First-principles data

With r2SCAN+rVV10, we obtain for the reaction Al-O + H2 → Al-H + H-O of one molecule with one Al-O bond in amorphous Al2O3 (at one 1.83 Å bond picked for a low transition state and for a low product, with the attacked Al bonded to 5 O, and the leaving O to 3 Al at angles of 118° and 148° to the bond, in the product) (remark: a learned potential made the glass; other bonds change too) a distance from the attacked Al to the leaving O of 3.16 Å, a distance from the attacked Al to the molecule's attacking H of 1.62 Å, a distance from the molecule's attacking H to the transferred H of 1.51 Å and a distance from the leaving O to the transferred H of 1.00 Å.

With r2SCAN+rVV10, we obtain for the reaction Al-O + H2O → Al-OH + H-O of one molecule with one Al-O bond in Al2SiO5 (amorphous) (one typical site with d(Al–O) = 1.81 Å, CN(attacked Al) = 4 O, CN(leaving O) = 3 Al, ∠Al–O–Al = 110° and 115° to this bond, evaluated in the reactant complex) (remark: a learned potential made the glass; other bonds change too) a distance from the attacked Al to the leaving O of 1.82 Å, a distance from the attacked Al to the molecule's O of 4.48 Å, a distance from the molecule's O to the transferred H of 0.97 Å and a distance from the leaving O to the transferred H of 3.91 Å.

With r2SCAN+rVV10, we obtain for the reaction Al-O + H2O → Al-OH + H-O of one molecule with one Al-O bond in Zr2Al2O7 (amorphous) (at one 1.81 Å bond picked as typical, with the attacked Al bonded to 5 O, and the leaving O to 1 Al and 2 Zr at angles of 112° and 133° to the bond, with the molecule beside it, before it reacts) (remark: a learned potential made the glass; other bonds change too) a distance from the attacked Al to the leaving O of 1.85 Å, a distance from the attacked Al to the molecule's O of 2.50 Å, a distance from the molecule's O to the transferred H of 0.98 Å and a distance from the leaving O to the transferred H of 1.81 Å.